Computed values

Task: estimate the PBEsol on rescaled r2SCAN geometries result for the Al_Ru-O_i pair in hexagonal Ru (P63/mmc, no. 194) (pair at 1.72 Å in a cell of 96 lattice sites, no bridging host atoms, 3 Ru in the first shell of O) (remark: not checked against measurements).
Answer: binding energy (positive if they attract) 1.206 eV